Task: estimate the PBEsol result for Mn1 N1 P1 V1 [Cc].
Answer: shortest distance from V to its first shell of neighbours 1.968 Å and longest distance from V to its first shell of neighbours 2.098 Å

Task: estimate the LDA result for O10 Ta3 V1 [Pm].
Answer: shortest distance from V to its first shell of neighbours 1.670 Å and longest distance from V to its first shell of neighbours 1.930 Å

Q: What does r2SCAN give for TaVO5 [P21/m]?
A: The shortest distance from V to its first shell of neighbours is 1.600 Å and the longest distance from V to its first shell of neighbours is 1.991 Å.

Q: What does r2SCAN give for Nb1 O10 Ta2 V1 [Pm]?
A: The shortest distance from V to its first shell of neighbours is 1.602 Å and the longest distance from V to its first shell of neighbours is 2.038 Å.